{"formula": "Mg3Si2", "case": "(100) film, about 8 Å thick, with In for the outermost Mg", "xc": "hybrid DFT (HSE06)", "density of states within about 0.2 eV of the Fermi level [states/eV per atom]": 0.211}